{"formula": "AsP3", "sg": "R3", "xc": "QSGW", "calculated band gap [eV]": 1.65}
{"formula": "2H-tungsten(IV) telluride", "case": "+1.6% uniaxial strain along [0001]", "xc": "r2SCAN+rVV10", "volume [Å³ per atom]": 26.1}
{"formula": "AuMgSrSi2", "sg": "F222", "xc": "DFT-r2SCAN", "lattice constant a [Å]": 6.125, "lattice constant b [Å]": 6.134, "lattice constant c [Å]": 10.89, "density [g/cm³]": 5.927, "mean distance to the nearest neighbour [Å]": 2.665, "mean distance from Si to its 5 nearest neighbours [Å]": 2.600}
{"formula": "SnAuBa", "sg": "P6_3/mmc", "case": "+1.5% biaxial strain in the (11-20) plane", "xc": "DFT-r2SCAN", "density of states within about 0.2 eV of the Fermi level [states/eV per atom]": 0.922, "energy relative to the unstrained cell [meV/atom]": 1.583, "mean in-plane stress, positive in tension [GPa]": 0.604}
{"formula": "Hg2BeMgS4", "sg": "I-42m", "xc": "PET-OMAD-S (machine-learned potential)", "elastic constant C44 [GPa]": 31.81, "Poisson's ratio (Hill average)": 0.345, "longitudinal speed of sound in a polycrystal [km/s]": 4.145, "transverse speed of sound in a polycrystal [km/s]": 2.019, "elastic Debye temperature [K]": 243.9}
{"formula": "Ga5NPAs3", "sg": "Cm", "xc": "PET-OMat-S (machine-learned potential)", "volume [Å³ per atom]": 20.3}
{"formula": "Hf2RuPd", "sg": "Fm-3m", "xc": "DFT-PBEsol", "lowest optical phonon at the zone centre (negative if imaginary) [cm⁻¹]": 115.4, "electrons' mean free path at 300 K [nm]": 3.985}
{"formula": "InIr2Zr", "sg": "I4/mmm", "xc": "PET-OMAD-S (machine-learned potential)", "remark": "without LO-TO splitting", "highest zone-center phonon frequency [cm⁻¹]": 215}